The neutral Se vacancy (V_Se) (next to 2 Ti and 1 Zr) in Zr₂TiSn₂Se₁₀ (space group C2/m) (30-atom cell, from the pure elements) was studied in HSE06+D3(BJ) (remark: doubtful: it includes the strain energy of another functional's geometry), where its defect formation energy equals 2.99 eV.

Within DFT (LDA), the neutral Sn vacancy (V_Sn) (site 1 of 5) in Sn₅S₆Se₄ (space group P3m1) (45-atom cell, from the pure elements) (remark: doubtful: it includes the strain energy of another functional's geometry) is found to have a defect formation energy of 4.57 eV.

Within DFT-r2SCAN, the neutral Te vacancy (V_Te) (next to 4 Cd) in Cd₄HgSeTe₄ (space group Cm) (30-atom cell, from the pure elements) is found to have a defect formation energy of 2.85 eV.

A neutral C antisite on the B site (C_B) (next to 2 B and 1 C) in LuB₂C (space group Pbam) (32-atom cell, from the pure elements) was studied in DFT-r2SCAN, where its defect formation energy equals 1.31 eV.